DFT results

| crystal | system | method | work function [eV] |
|---|---|---|---|
| cubic Laves phase YAl₂ | (111) surface plane, terminated by half a plane of Y, with 3 Al beneath | r2SCAN meta-GGA | 2.62 |